Ga$_{3}$In$_{3}$As$_{2}$Sb$_{4}$ (C222), 1/1 SL; r²SCAN; mean distance from In to its 6 nearest neighbours 3.040 Å
Ni4In3Sn3 (P2/m), 1 + 1 superlattice; r²SCAN; mean distance from In to its 6 nearest neighbours 2.729 Å; mean distance from Sn to its 6 nearest neighbours 2.730 Å